When Sr3Ni2Cu2Sb4 (P-3m1) is calculated with r²SCAN+rVV10, the optical reflectivity R at 450 nm is 41 %, the optical reflectivity R at 550 nm is 38 %, the optical reflectivity R at 633 nm is 31 % and the optical reflectivity R at 650 nm is 30 %.
When TiCoPdAl (F-43m) is calculated with DFT (r2SCAN), the optical reflectivity R at 450 nm is 49 %, the optical reflectivity R at 550 nm is 49 %, the optical reflectivity R at 633 nm is 50 % and the optical reflectivity R at 650 nm is 49 %.
When HfZr4O (C2/c) is calculated with DFT (r2SCAN), the optical reflectivity R at 450 nm is 56 %, the optical reflectivity R at 550 nm is 56 %, the optical reflectivity R at 633 nm is 56 % and the optical reflectivity R at 650 nm is 56 %.
When SrPtAuBi2 (P21/m) is calculated with r²SCAN+rVV10, the optical reflectivity R at 450 nm is 47 %, the optical reflectivity R at 550 nm is 46 %, the optical reflectivity R at 633 nm is 51 % and the optical reflectivity R at 650 nm is 52 %.